First-principles data

At the GGA-PBEsol level, orthorhombic ordered Sn₀.₅Si₁.₅GeC [No. 25] shows a longest distance from Ge to its first shell of neighbours of 2.437 Å.

According to GGA-PBEsol, orthorhombic Ti₂GeO₆ [No. 21] (uniaxial strain ε = +2.4% along [100]) has a longest distance from Ge to its first shell of neighbours of 1.744 Å and a mean transverse strain of -0.925 %.

At the GGA-PBEsol level, monoclinic ordered PtNiSi₀.₅Ge₁.₅ [No. 6] (biaxially strained by +3% in the (001) plane) shows a longest distance from Ge to its first shell of neighbours of 2.871 Å and a strain normal to the (001) plane of -3.368 %.

At the GGA-PBEsol level, IrNi3GeSi3 [Pm] (-1.5% biaxial strain in the (001) plane) shows a longest distance from Ge to its first shell of neighbours of 2.716 Å and a strain normal to the (001) plane of 1.585 %.

According to GGA-PBE, orthorhombic Pt₄Co₂Ge₃ [No. 38] (biaxially strained by -0.5% in the (001) plane) has a longest distance from Ge to its first shell of neighbours of 2.847 Å and a strain normal to the (001) plane of 0.737 %.

According to GGA-PBEsol, orthorhombic nickel germanide [No. 62] (uniaxial strain ε = -0.8% along [100]) has a longest distance from Ge to its first shell of neighbours of 2.489 Å.

At the GGA-PBE level, monoclinic ordered PdNiGe₀.₅Si₁.₅ [No. 6] (uniaxial strain ε = +1.5% along [001]) shows a longest distance from Ge to its first shell of neighbours of 2.678 Å and a mean transverse strain of -0.544 %.

At the r²SCAN level, orthorhombic ordered Ge₀.₂₅Si₀.₇₅ [No. 63] (uniaxial strain ε = +1.5% along [001]) shows a longest distance from Ge to its first shell of neighbours of 2.407 Å and a mean transverse strain of -0.293 %.

At the GGA-PBE level, orthorhombic ordered PtGe₀.₅Si₀.₅ [No. 31] (biaxially strained by -0.5% in the (010) plane) shows a longest distance from Ge to its first shell of neighbours of 2.996 Å and a strain normal to the (010) plane of 0.588 %.

At the GGA-PBEsol level, monoclinic ordered Ge₀.₂₅Si₀.₇₅O₂ [No. 12] (biaxially strained by +0.5% in the (100) plane) shows a longest distance from Ge to its first shell of neighbours of 1.899 Å and a strain normal to the (100) plane of -0.478 %.

According to GGA-PBEsol, orthorhombic TiNbSiGe [No. 47] has a longest distance from Ge to its first shell of neighbours of 3.008 Å.

At the GGA-PBE level, orthorhombic ordered NiGe₀.₅Si₀.₅ [No. 31] (uniaxial strain ε = +1.2% along [001]) shows a longest distance from Ge to its first shell of neighbours of 2.767 Å and a mean transverse strain of -0.358 %.

At the GGA-PBEsol level, monoclinic ordered Ge₀.₇₅Si₀.₂₅ [No. 8] (biaxially strained by -3% in the (001) plane) shows a longest distance from Ge to its first shell of neighbours of 2.449 Å and a strain normal to the (001) plane of 1.998 %.

At the GGA-PBEsol level, Mn2GeMoO7 [Cm] (-3% biaxial strain in the (001) plane) shows a longest distance from Ge to its first shell of neighbours of 1.784 Å and a strain normal to the (001) plane of 3.383 %.

According to r²SCAN, orthorhombic Si₂GeO₆ [No. 21] (biaxially strained by +1% in the (001) plane) has a longest distance from Ge to its first shell of neighbours of 1.729 Å and a strain normal to the (001) plane of -1.245 %.

At the GGA-PBE level, monoclinic ordered NiSi₀.₂₅Ge₀.₇₅ [No. 6] (biaxially strained by +1% in the (001) plane) shows a longest distance from Ge to its first shell of neighbours of 2.874 Å and a strain normal to the (001) plane of -1.079 %.

At the GGA-PBE level, GeSiO4 [P21] (-1.5% biaxial strain in the (001) plane) shows a longest distance from Ge to its first shell of neighbours of 1.768 Å and a strain normal to the (001) plane of 0.276 %.

At the GGA-PBE level, monoclinic ordered PtGe₀.₁₂₅Si₀.₈₇₅ [No. 8] (biaxially strained by -0.5% in the (010) plane) shows a longest distance from Ge to its first shell of neighbours of 2.935 Å and a strain normal to the (010) plane of 0.577 %.

At the LDA level, monoclinic GeSi₅ [No. 12] (uniaxial strain ε = -1.5% along [010]) shows a longest distance from Ge to its first shell of neighbours of 2.390 Å and a mean transverse strain of 0.295 %.

At the GGA-PBEsol level, monoclinic TiNbGe₂Si₂ [No. 5] (uniaxial strain ε = +0.5% along [100]) shows a longest distance from Ge to its first shell of neighbours of 3.287 Å and a mean transverse strain of -0.081 %.

According to rVV10, monoclinic ordered Sn₀.₇₅Ge₀.₂₅O [No. 8] (under 3 GPa) has a longest distance from Ge to its first shell of neighbours of 1.968 Å and a change in volume of -8.133 %.

According to GGA-PBEsol, orthorhombic ordered Si₁.₅Ge₀.₅C [No. 25] (remark: doubtful: the k-mesh, or the interpolation on it, may be too coarse) has a longest distance from Ge to its first shell of neighbours of 2.396 Å.

According to r²SCAN, orthorhombic ordered TiSi₀.₅Ge₀.₅O₄ [No. 71] (biaxially strained by +1% in the (001) plane) has a longest distance from Ge to its first shell of neighbours of 1.917 Å and a strain normal to the (001) plane of -0.228 %.

At the LDA level, orthorhombic KGe₃P₃ [No. 26] shows a longest distance from Ge to its first shell of neighbours of 2.508 Å.